Calculations on one adsorbed Cl atom on an Pt(111) substrate with r²SCAN+rVV10 (remark: the program warned about an electronic state) yield a distance to the nearest Pt atom (at its lowest site) of 2.46 Å, a height above the clean surface's outermost atom (at its lowest site) of 1.75 Å, a Bader charge (at its lowest site) of -0.31 e and a magnitude of its Hirshfeld spin moment (at its lowest site) of 0.00 μB.